Simulation summary

| Formula | Symmetry | Theory | Remark | Result |
|---|---|---|---|---|
| CuHg2InSe4 | No. 8 | r²SCAN | without scattering by electrons | κ_lat along the a axis at 300 K from the phonon Boltzmann equation in r2SCAN 0.65 W m⁻¹ K⁻¹; lattice thermal conductivity along the b axis at 300 K (BTE, r2SCAN) 0.81 W m⁻¹ K⁻¹; lattice thermal conductivity κ_L in the c direction at 300 K from the phonon BTE with the r2SCAN functional 0.68 W m⁻¹ K⁻¹; isotopically pure average lattice thermal conductivity at 300 K (r2SCAN, BTE) 0.71 W m⁻¹ K⁻¹; highest principal lattice thermal conductivity (LTC) at 300 K from an r2SCAN phonon BTE calculation 0.81 W m⁻¹ K⁻¹ |
| defect chalcopyrite CdGa2Te4 | I-4 | r²SCAN | - | κ_lat along the a axis at 300 K from the phonon Boltzmann equation in r2SCAN 3.39 W m⁻¹ K⁻¹; lattice thermal conductivity along the b axis at 300 K (BTE, r2SCAN) 3.39 W m⁻¹ K⁻¹; lattice thermal conductivity κ_L in the c direction at 300 K from the phonon BTE with the r2SCAN functional 4.03 W m⁻¹ K⁻¹; Λ_50 at 300 K (phonon BTE, r2SCAN) 92.1 nm; isotopically pure average lattice thermal conductivity at 300 K (r2SCAN, BTE) 3.66 W m⁻¹ K⁻¹; r2SCAN BTE 4ph share of heat-carrying phonon scattering at T = 300 K 9.6 % |
| NaLiZnS2 | No. 156 | r2SCAN+rVV10 | - | κ_lat along the a axis at 300 K from the phonon Boltzmann equation in r2SCAN 4.46 W m⁻¹ K⁻¹; lattice thermal conductivity along the b axis at 300 K (BTE, r2SCAN) 4.46 W m⁻¹ K⁻¹; lattice thermal conductivity κ_L in the c direction at 300 K from the phonon BTE with the r2SCAN functional 2.13 W m⁻¹ K⁻¹; Λ_50 at 300 K (phonon BTE, r2SCAN) 24.2 nm; isotopically pure average lattice thermal conductivity at 300 K (r2SCAN, BTE) 3.75 W m⁻¹ K⁻¹; r2SCAN BTE 4ph share of heat-carrying phonon scattering at T = 300 K 8.5 % |
| BaCaMgP2 | No. 36 | r2SCAN+rVV10 | - | κ_lat along the a axis at 300 K from the phonon Boltzmann equation in r2SCAN 3.40 W m⁻¹ K⁻¹; lattice thermal conductivity along the b axis at 300 K (BTE, r2SCAN) 1.84 W m⁻¹ K⁻¹; lattice thermal conductivity κ_L in the c direction at 300 K from the phonon BTE with the r2SCAN functional 2.66 W m⁻¹ K⁻¹; Λ_50 at 300 K (phonon BTE, r2SCAN) 30.4 nm; isotopically pure average lattice thermal conductivity at 300 K (r2SCAN, BTE) 2.66 W m⁻¹ K⁻¹; r2SCAN BTE 4ph share of heat-carrying phonon scattering at T = 300 K 4.5 % |
| Mg2SnGeN4 | No. 121 | r²SCAN | - | κ_lat along the a axis at 300 K from the phonon Boltzmann equation in r2SCAN 61.04 W m⁻¹ K⁻¹; lattice thermal conductivity along the b axis at 300 K (BTE, r2SCAN) 61.04 W m⁻¹ K⁻¹; lattice thermal conductivity κ_L in the c direction at 300 K from the phonon BTE with the r2SCAN functional 45.83 W m⁻¹ K⁻¹; Λ_50 at 300 K (phonon BTE, r2SCAN) 228.2 nm; isotopically pure average lattice thermal conductivity at 300 K (r2SCAN, BTE) 64.81 W m⁻¹ K⁻¹; r2SCAN BTE 4ph share of heat-carrying phonon scattering at T = 300 K 1.9 % |
| Sr2Sc2Ge2O | No. 139 | r²SCAN | without scattering by electrons; metallic, and in good metals electrons carry most of the heat; the lattice part leaves out scattering by electrons, so may be too high | κ_lat along the a axis at 300 K from the phonon Boltzmann equation in r2SCAN 8.43 W m⁻¹ K⁻¹; lattice thermal conductivity along the b axis at 300 K (BTE, r2SCAN) 8.43 W m⁻¹ K⁻¹; lattice thermal conductivity κ_L in the c direction at 300 K from the phonon BTE with the r2SCAN functional 2.61 W m⁻¹ K⁻¹; isotopically pure average lattice thermal conductivity at 300 K (r2SCAN, BTE) 6.62 W m⁻¹ K⁻¹; highest principal lattice thermal conductivity (LTC) at 300 K from an r2SCAN phonon BTE calculation 8.43 W m⁻¹ K⁻¹ |
| Ti5Al2CN2 | No. 166 | r²SCAN | without scattering by electrons; metallic, and in good metals electrons carry most of the heat; the lattice part leaves out scattering by electrons, so may be too high | κ_lat along the a axis at 300 K from the phonon Boltzmann equation in r2SCAN 33.51 W m⁻¹ K⁻¹; lattice thermal conductivity along the b axis at 300 K (BTE, r2SCAN) 33.51 W m⁻¹ K⁻¹; lattice thermal conductivity κ_L in the c direction at 300 K from the phonon BTE with the r2SCAN functional 13.46 W m⁻¹ K⁻¹; isotopically pure average lattice thermal conductivity at 300 K (r2SCAN, BTE) 28.61 W m⁻¹ K⁻¹; highest principal lattice thermal conductivity (LTC) at 300 K from an r2SCAN phonon BTE calculation 33.51 W m⁻¹ K⁻¹ |
| TeSe | P1 | r2SCAN+rVV10 | - | κ_lat along the a axis at 300 K from the phonon Boltzmann equation in r2SCAN 1.27 W m⁻¹ K⁻¹; lattice thermal conductivity along the b axis at 300 K (BTE, r2SCAN) 1.14 W m⁻¹ K⁻¹; lattice thermal conductivity κ_L in the c direction at 300 K from the phonon BTE with the r2SCAN functional 2.53 W m⁻¹ K⁻¹; Λ_50 at 300 K (phonon BTE, r2SCAN) 21.4 nm; isotopically pure average lattice thermal conductivity at 300 K (r2SCAN, BTE) 1.61 W m⁻¹ K⁻¹; r2SCAN BTE 4ph share of heat-carrying phonon scattering at T = 300 K 6.8 % |